Computed values

We ran DFT-LDA on a neutral Ta-on-Hf antisite in HfTaC2 [R-3m] (28-atom cell, from the pure elements) and found that its E_f is 0.90 eV.
When a neutral C interstitial in WC-type NbN [P-6m2] (36-atom cell, Nb-rich) is calculated with rSCAN (remark: doubtful: it includes the strain energy of another functional's geometry), the E_f is 5.79 eV.
We ran GGA-PBE on the Te(S)^× defect (site 3 of 3) in MoVS3Te [P3m1] (24-atom cell, from the pure elements) (remark: doubtful: it includes the strain energy of another functional's geometry) and found that its E_f is 1.34 eV.
We ran MACE-MPA-0 (machine-learned potential) on a neutral Te-on-S antisite (site 3 of 3) in a sheet of Hf2Te3S3 (under +1% of biaxial strain in its plane, 32-atom cell, from the pure elements) and found that its E_f is 0.96 eV.
We ran GGA-PBE on a neutral Al-on-P antisite in Al2PSb [P-4m2] (32-atom cell, from the pure elements) and found that its E_f is 2.89 eV.
We ran GGA-PBEsol on a neutral Ru vacancy (site 2 of 2) in Ru2Si [Pnma] (24-atom cell, Ru-rich) and found that its E_f is 1.86 eV.
We ran GGA-PBE on a neutral Mo-on-W antisite in Mo7W [Im-3m] (32-atom cell, Mo-rich) (remark: doubtful: it includes the strain energy of another functional's geometry) and found that its E_f is 0.09 eV.
We ran SCAN on a neutral He interstitial in Ge5C [P3m1] (24-atom cell, Ge-rich) (remark: doubtful: it includes the strain energy of another functional's geometry) and found that its E_f is 0.89 eV.